Simulation summary

rhombohedral RuFeRb₂O₆ [R3m]
functional: LDA
electronic density of states near the Fermi level (within about 0.4 eV): 0.318 states/eV per atom
spin polarization near the Fermi level: -10.01 %
maximum local spin moment: 1.063 μ_B

tetragonal Cd₅ZnNi₄Pd₂ [I4/mmm], at 1.5 gigapascals
functional: PBEsol
electronic density of states near the Fermi level (within about 0.4 eV): 0.409 states/eV per atom

monoclinic PdHf [P2₁/m]
functional: HSE06
remark: doubtful: this method may have relaxed the cell to another structure than the given one
electronic density of states near the Fermi level (within about 0.4 eV): 0.465 states/eV per atom

orthorhombic InZnPdZr [Imm2]
functional: HSE06
electronic density of states near the Fermi level (within about 0.4 eV): 0.304 states/eV per atom

monoclinic Pd₃TeS₅ [Cm]
functional: r²SCAN+D3(BJ)
electronic density of states near the Fermi level (within about 0.4 eV): 0.307 states/eV per atom
highest phonon frequency at q = 0 for the cell used in the calculation: 327.5 1/cm

trigonal SnMo₃S₇Te [P3m1]
functional: optB88-vdW
electronic density of states near the Fermi level (within about 0.4 eV): 0.097 states/eV per atom

tetragonal AgMnSc₂C [P4/mmm], uniaxial ε_[001] = +1.5%, ε⊥ = 0
functional: r2SCAN
electronic density of states near the Fermi level (within about 0.4 eV): 0.486 states/eV per atom
highest phonon frequency at q = 0 for the cell used in the calculation: 679.1 1/cm
maximum local spin moment: 3.178 μ_B
elastic strain energy: 2.600 meV atom⁻¹
uniaxial tensile stress (negative in compression): 3.319 GPa

orthorhombic Mn₃V₆Ti₂Hf [Immm], (001)-plane biaxial strain: -3.6%
functional: r2SCAN
electronic density of states near the Fermi level (within about 0.4 eV): 0.960 states/eV per atom
elastic strain energy: 38.95 meV atom⁻¹
mean in-plane normal stress in the tension-positive convention: -12.94 GPa

orthorhombic Ga₂AlZn₃Ir₆ [Immm]
functional: MS-B86bl
electronic density of states near the Fermi level (within about 0.4 eV): 0.313 states/eV per atom
energy of mixing ΔE_mix (reference states: Ir₂ZnGa and Ir₂ZnAl, both in space group Fm3̄m): -2.001 meV atom⁻¹

orthorhombic InTi₃ [Fmmm]
functional: HSE06
remark: doubtful: the average over energy may be far from the value at the Fermi level itself, and can even change the other way
electronic density of states near the Fermi level (within about 0.4 eV): 0.642 states/eV per atom

triclinic SnCaBa [P1̄]
functional: r2SCAN
electronic density of states near the Fermi level (within about 0.4 eV): 0.757 states/eV per atom
highest phonon frequency at q = 0 for the cell used in the calculation: 158.1 1/cm

orthorhombic In₂SrBaN₂ [Imma]
functional: rev-vdW-DF2
electronic density of states near the Fermi level (within about 0.4 eV): 0.217 states/eV per atom
energy of mixing ΔE_mix (reference states: SrInN and BaInN, both in space group P4/nmm): 20.45 meV atom⁻¹

L12 Ir₃Ti
functional: TM
electronic density of states near the Fermi level (within about 0.4 eV): 0.693 states/eV per atom

C16 Zr₂Fe
functional: r2SCAN
electronic density of states near the Fermi level (within about 0.4 eV): 0.969 states/eV per atom
highest phonon frequency at q = 0 for the cell used in the calculation: 252.7 1/cm

monoclinic AlZn₂Y₃ [C2/m]
functional: HSE06
electronic density of states near the Fermi level (within about 0.4 eV): 0.584 states/eV per atom

trigonal Ir₂Fe [P3̄m1]
functional: optB86b-vdW
electronic density of states near the Fermi level (within about 0.4 eV): 1.111 states/eV per atom
spin polarization near the Fermi level: -1.15 %
maximum local spin moment: 2.369 μ_B